DFT results

Compound & Space group & Method & Density of states within about 0.2 eV of the Fermi level [states/eV per atom] & Mean Fermi velocity [10⁵ m/s] \\
\hline
rhombohedral LaNiCuGa & R3m, No. 160 & WC & 0.709 & 3.877 \\
rhombohedral LaNi$_2$Mg & R$\bar{3}$m, No. 166 & r2SCAN+SOC & 0.603 & 3.582 \\